RbIn3Cr2O8(OH)6 in R-3m by r²SCAN => average on-site force constant of Rb 46 N/m, average on-site force constant of In 284 N/m, average on-site force constant of Cr 996 N/m, average on-site force constant of O 319 N/m, average on-site force constant of H 269 N/m